First-principles data

NTi in Fm-3m, one Cl atom captured by the Ti monovacancy, Cl next to 6 N and 4 Ti, including the vacancy's formation, Cl taken from Cl2 gas, removed Ti referred to the pure element
functional: r²SCAN+rVV10 on rescaled r²SCAN geometries
remark: not checked against measurements
solution energy without ZPE correction: 8.80 eV
solution energy including r2SCAN zero-point energy: 8.85 eV

the gas-phase dissociative ionization e⁻ + AlMe3(SMe2) → AlMe3⁺ + Me2S + 2 e⁻
functional: B2GP-PLYP-D3(BJ)//ωB97X-D3(BJ)
remark: not checked against measurements
thermochemical threshold at 0 K: 9.59 eV

beta-N4Si3, P–P complex (P(Si)–P(Si)), in its lowest form at each charge
functional: HSE
remark: the pair may not be bound; not checked against measurements
hydrostatic strain-induced shift in formation energy for charge state q = +2 at ΔV/V = -1.5%, with E_F at the valence band maximum: -140 meV
hydrostatic strain-induced shift in formation energy for charge state q = +2 at ΔV/V = +1.5%, with E_F at the valence band maximum: 135 meV
change in defect formation energy at -2% biaxial strain in the (001) plane for charge state +2, with the Fermi level at the VBM: -223 meV
change in defect formation energy at +2% biaxial strain in the (001) plane for charge state +2, with the Fermi level at the VBM: 209 meV
formation energy at -1% strain under [100] uniaxial stress relative to the unstrained crystal, charge state +2, energetically most favourable orientation, Fermi level at the valence band maximum: -36 meV
formation energy at +1% strain under [100] uniaxial stress relative to the unstrained crystal, charge state +2, energetically most favourable orientation, Fermi level at the valence band maximum: 25 meV

amorphous InGaZnO_x (In/Ga/Zn molar ratio 1/1/2), O atom (bonded to 1 In, 1 Ga and 2 Zn; 3.80 Å from the defect) at an O vacancy holding one H (charge -1; as H on metal; the missing O was bonded to 1 Ga and 2 Zn; nearest metals Zn at 1.6 Å, Zn at 1.9 Å, Ga at 2.0 Å, Zn at 2.9 Å and Ga at 3.3 Å)
functional: r²SCAN
remark: not checked against measurements; a learned potential made the glass; it may ionize in a larger cell; metals trap two of the electrons, and in HSE06 such forms are almost never as stable as charge +1; without the cell's charged background, about 0.2 eV higher per unit of positive charge; with the core hole its sign may differ
initial-state oxygen 1s core-electron binding energy minus its mean value in the film without defects: 0.23 eV
initial-state ΔBE(O 1s) vs. the same atom without the defect: 0.01 eV

one O atom on free-standing monolayer 1H-MoS2 with O in place of one S of the upper face
functional: HSE06-D3(BJ) on r²SCAN+rVV10 geometries
remark: barely checked against measurements
binding energy E_b at the lowest-energy site (with respect to the isolated atom, positive for binding): 3.22 eV
energy relative to ½ O2 (at its deepest site): -0.54 eV
energy relative to an adatom on the pristine sheet (at its deepest site): -0.02 eV

atomic Si on the Al/Sc-terminated Al3Sc(111) surface, 1.1 Si atoms/nm², most stable site
functional: rev-vdW-DF2
Si local vibrational mode (LVM) frequency, lowest of three, host frozen: 214 1/cm
frequency ν of the second stiffest of the three localized Si modes with the host held fixed: 239 1/cm
ν_max(Si) (highest of 3 modes, fixed host): 246 1/cm

fragmentation of an isolated SnH(SiH3) molecule into SnH⁻ and SiH3 upon electron attachment
functional: CCSD(T)//ωB97X-D3(BJ)
remark: not checked against measurements
thermochemical threshold at 0 K: 0.98 eV

Sc-doped wurtzite GaN with Sc on 16.7% of cation sites, confined to alternate (0001) planes, stress-free, Ga40Sc8N48 cell, uniform polarization reversal through the layered hexagonal structure
functional: r²SCAN+rVV10
remark: this method missed its lab check; real films switch at far lower fields
forward-switching intrinsic E_c, from the steepest gradient of the energy–polarization path: 33.5 MV/cm
intrinsic coercive field from the maximum slope of the switching path, backward: 33.5 MV/cm

quartz (O2Si) in P3221, Ga–C complex (Ga(Si)–C(O)), charge 0, spin 1/2, about C1 symmetry, nucleus: O with 1 Si at 1.60 Å and 1 Ga at 1.77 Å, 3.08 Å from the atom with the most spin
functional: DD-PBE0 on HSE06 geometries
isotropic part of the ¹⁷O hyperfine tensor: -3.40 MHz
b(¹⁷O) in A∥ = a + 2b: -1.58 MHz
¹⁷O quadrupolar coupling constant C_Q: -4.64 MHz
net unpaired spin inside the atomic Voronoi polyhedron: 0.008 electrons

gaseous YF2
functional: PBE0-D3(BJ)
d(Y-F), centre to ligand: 1.958 Å
intrinsic atomic orbital (IAO) charge of the central Y atom: 1.07 e
net atomic charge of the central yttrium atom by Bader partitioning: 1.56 e

pair of neutral Cl and Rb atoms in vacuum, lowest electronic state found, relative to the separate atoms
functional: scalar-relativistic CCSD(T)
remark: not checked against measurements
interaction energy at a separation of 0.9 Å: 193.8 eV
interaction energy at a separation of 1 Å: 130.6 eV
interaction energy at a separation of 1.1 Å: 87.33 eV
interaction energy at a separation of 1.2 Å: 58.67 eV
interaction energy at a separation of 1.3 Å: 40.45 eV
interaction energy at a separation of 1.4 Å: 29.01 eV

aqueous complex formation ([Ni(H2O)6]^2+ + H3SiO4^- = [Ni(H3SiO4)(H2O)5]^+ + H2O), ligand, in any protonation state: silicate
functional: PBE0-D3(BJ)/SMD//B3LYP-D4 with 12 explicit outer waters
remark: the same calculation in ωB97M-V/SMD missed its lab check; the method's mean absolute error on like measurements is 2.2 log units
log10 of the stability constant at 25 °C: 4.0